Computed values

the reaction NiCl2* + H* → NiCl* + HCl* on the Al/Ni-terminated NiAl(110) surface was studied in harmonic transition-state theory on r²SCAN+rVV10//rev-vdW-DF2 (remark: the same calculation in rev-vdW-DF2 missed its lab check on barriers), where its log10 of the site-normalized forward rate constant in s⁻¹ at unit coverages, 200 °C equals -4.3, its log10 of the site-normalized forward rate constant in s⁻¹ at unit coverages, 300 °C equals -1.1, its log10 of the site-normalized forward rate constant in s⁻¹ at unit coverages, 400 °C equals 1.2 and its common logarithm of the rate constant of the back reaction in s⁻¹ per site, at 300 °C and unit coverages equals 10.9.